InAlAsSb (P4/mmm, No. 123); r2SCAN meta-GGA; calculated band gap 0.00 eV
Ta4AlW5 (P4/mmm, No. 123), -2.4% equibiaxial strain in (100); r2SCAN+SOC; density of states within about 0.2 eV of the Fermi level 0.638 states/eV per atom
Y2MnCu4As3 (P-4m2, No. 115); HSE06 hybrid DFT; density of states within about 0.2 eV of the Fermi level 0.219 states/eV per atom; spin polarisation near the Fermi level -31.76 %; largest spin moment on one atom 4.270 μB
K2AgBr7 (I4/mmm); r2SCAN meta-GGA; mean electron effective mass 0.20 m_e
ScFe6Ge4 (R-3m, No. 166), parallel spin alignment; HSE06 hybrid DFT; density of states within about 0.4 eV of the Fermi level 0.281 states/eV per atom; spin polarisation near the Fermi level -8.98 %; largest spin moment on one atom 2.906 μB
BaCuGa3 (I4mm), +2.4% biaxial strain in the (001) plane; r2SCAN+rVV10; calculated band gap 0.00 eV
ZrCu4Mg (F-43m); HSE06 hybrid DFT; calculated band gap 0.00 eV
Hf2CrZn (P4/mmm, No. 123); DFT (PBEsol); density of states within about 0.2 eV of the Fermi level 0.991 states/eV per atom; mean Fermi velocity 3.046 10⁵ m/s; shear modulus (Hill average) 50.04 GPa; Young's modulus (Hill average) 133.6 GPa; elastic constant C11 213.9 GPa; elastic constant C12 104.4 GPa
MnSe (P6_3/mmc, No. 194), parallel spin alignment; HISS; net magnetic moment 2.50 μB/atom
CaFePdGe2 (I-4m2, No. 119); PET-OMat-S (machine-learned potential) (remark: not the ground state); bulk modulus 69 GPa
CdMnTe2 (Cm, No. 8); DFT-LDA (remark: doubtful); hole mass (harmonic mean over directions) 0.315 m_e
ZrIrSi (P-62m, No. 189); r2SCAN meta-GGA; density 10.38 g/cm³; mean distance to the nearest neighbour 2.619 Å; lattice constant a 6.860 Å; lattice constant c 3.668 Å; mean distance from the Si site to its 4 nearest neighbours 2.567 Å
Zr5Zn2C3 (R-3m, No. 166); HSE06 hybrid DFT; calculated band gap 0.00 eV
Ag2ScAsSe4 (Imma); PET-MAD-S 1.6 (machine-learned potential); volume 21.8 Å³/atom
Sr2CaAsPO8 (R3m, No. 160); HSE06 hybrid DFT; onset of strong absorption (10 per μm) 7.506 eV; reflectance at 589 nm 7.179 %; refractive index at 589 nm 1.732; extinction coefficient at 589 nm 0.000; refractive index at 193 nm 1.979; extinction coefficient at 193 nm 0.000
TaSSe, isolated sheet; DFT-LDA; density of states within about 0.2 eV of the Fermi level 0.807 states/eV per atom